DFT results

* (101) surface of α-cristobalite SiO$_2$ with 4.9 Q³ silanols/nm², band of the symmetric C-H stretch of CH3 bonded to N (2 modes per cell) at the reacting site before the step O-Hf(C5H5)(NMe2)(OH)* + H2O → O-Hf(C5H5)(OH)2* + HNMe2 (earlier: HfCp(NMe2)3 binds at O-H and loses NMe2 as HNMe2, then H2O replaces the grafted group's NMe2 with OH, releasing HNMe2), in-plane cell area of 1.6 nm²: r2SCAN+rVV10 mean length of the stretching bonds 1.100 Å, Cartesian force constant between the bond's two atoms (along the bond) 27.7 eV/Å²
* a-HfO$_2$ surface at a coverage of 6.7 OH/nm², band of the Si-O stretch of O bonded to Hf and Si (one mode per cell) at the reacting site after the step O-H* + SiMe3(NMe2) → O-SiMe3* + HNMe2, in-plane cell area of 1.2 nm²: r2SCAN+rVV10 (remark: one small patch, and a learned potential made the glass; the product may have lower forms) mean length of the stretching bonds 1.634 Å, Cartesian force constant between the bond's two atoms (along the bond) 24.5 eV/Å², share of the named motion in the band 76 %